r2SCAN meta-GGA gives Sr2K2NiO2S2 (space group I4/mmm) (constrained to the Sr2K2NiO2Se2 lattice) a lowest ω_opt(Γ) (< 0 if imaginary) of -67.84 1/cm.
SevenNet-l3i5 (machine-learned potential) gives CsAgPbF6 (space group P312) a lowest ω_opt(Γ) (< 0 if imaginary) of 31.69 1/cm.
DFT (PBEsol) predicts that RbLaIn2Cl6 (space group R3) has a lowest ω_opt(Γ) (< 0 if imaginary) of 42.12 1/cm, a mean electronic dielectric constant ε∞ of 3.319, an isotropically averaged refractive index n(λ → ∞) of 1.822 and a ne − no of -0.031.
HSE06 hybrid DFT gives YRhC2 (space group Amm2) (+2% uniaxial strain along [010], other dimensions held) a lowest ω_opt(Γ) (< 0 if imaginary) of 141.9 1/cm.
r2SCAN meta-GGA predicts that WO2 (space group Fm-3m) ((001) plane strained biaxially by +0.5%) has a lowest ω_opt(Γ) (< 0 if imaginary) of -243.2 1/cm.
PET-OMat-S (machine-learned potential) predicts that SrCaCu2Si2 (space group P4mm) has a lowest ω_opt(Γ) (< 0 if imaginary) of 82.94 1/cm.
PET-MAD-S 1.6+D3(BJ) (machine-learned potential) predicts that B5N4P (space group I-4) has a lowest ω_opt(Γ) (< 0 if imaginary) of 526.7 1/cm, an average κL at 300 K of 172.1 W m⁻¹ K⁻¹, an in-plane (⊥ c) lattice thermal conductivity at 300 K of 171.4 W m⁻¹ K⁻¹, a κL along the c axis at 300 K of 173.5 W m⁻¹ K⁻¹ and an isotropic average of the lattice thermal conductivity tensor at 300 K in the absence of isotopic disorder of 195.4 W m⁻¹ K⁻¹.
Stillinger-Weber (force field) gives Hg3S2Se (space group Imm2) a lowest ω_opt(Γ) (< 0 if imaginary) of 59.60 1/cm.
HSE06 hybrid DFT predicts that IrPdCuGa (space group F-43m) (P = 10 GPa) has a lowest ω_opt(Γ) (< 0 if imaginary) of 168.8 1/cm.
r2SCAN meta-GGA predicts that CdAlGaSe3Te (space group P1) ((100) plane strained biaxially by +1.5%) has a lowest ω_opt(Γ) (< 0 if imaginary) of 58.19 1/cm, a mean electronic dielectric constant ε∞ of 6.385 and an isotropically averaged refractive index n(λ → ∞) of 2.527.
DFT (PBEsol) predicts that D022 Pd3In (P = 7.5 GPa) has a lowest ω_opt(Γ) (< 0 if imaginary) of 152.4 1/cm.
DFT (PBEsol) gives Li2Sr2PBi (space group P-6m2) a lowest ω_opt(Γ) (< 0 if imaginary) of 64.33 1/cm.
SOGGA gives CsSnH2Br (space group Cm) a lowest ω_opt(Γ) (< 0 if imaginary) of 43.26 1/cm, a mean electronic dielectric constant ε∞ of 4.247 and an isotropically averaged refractive index n(λ → ∞) of 2.061.
DFT (PBEsol) gives Sr2CuO2Br (space group R-3m) a lowest ω_opt(Γ) (< 0 if imaginary) of 57.02 1/cm, an average κL at 300 K of 4.623 W m⁻¹ K⁻¹, an in-plane (⊥ c) lattice thermal conductivity at 300 K of 4.779 W m⁻¹ K⁻¹, a κL along the c axis at 300 K of 4.313 W m⁻¹ K⁻¹ and an isotropic average of the lattice thermal conductivity tensor at 300 K in the absence of isotopic disorder of 4.671 W m⁻¹ K⁻¹.
rVV10 predicts that HfPt2Se5Te (space group P3m1) ((0001) plane strained biaxially by -2.4%) has a lowest ω_opt(Γ) (< 0 if imaginary) of 19.38 1/cm.
DFT-LDA predicts that RbCrF6 (space group R-3) has a lowest ω_opt(Γ) (< 0 if imaginary) of 100.4 1/cm.